Calculated properties

* rhodium aluminide (Pm-3m, no. 221), Cl randomly substituted for Rh, defect-to-lattice-site ratio 11.8:100, corresponding to 24% of the rhodium positions: GGA-PBEsol (remark: the lattice partly rebuilt itself on relaxing; a cell changed shape, which a film might not allow; not fully relaxed) RMS atomic displacement from lattice sites 0.60 Å, largest eigenvalue of the strain tensor relative to the volume-matched perfect crystal, in any cell, accurate to within 2 points 7.4 %
* scandium trialuminide (Pm-3m, no. 221), Ar randomly substituted for Sc, defect-to-lattice-site ratio 5.8:100, corresponding to 23% of the scandium positions: GGA-PBEsol (remark: many defects may have changed form on relaxing) RMS atomic displacement from lattice sites 0.23 Å, largest eigenvalue of the strain tensor relative to the volume-matched perfect crystal, in any cell, accurate to within 2 points 0.8 %
* nickel monoaluminide (Pm-3m, no. 221), Ge randomly substituted for Al, defect-to-lattice-site ratio 6.1:100, corresponding to 12% of the aluminum positions: GGA-PBEsol RMS atomic displacement from lattice sites 0.03 Å, largest eigenvalue of the strain tensor relative to the volume-matched perfect crystal, in any cell, accurate to within 2 points 0.4 %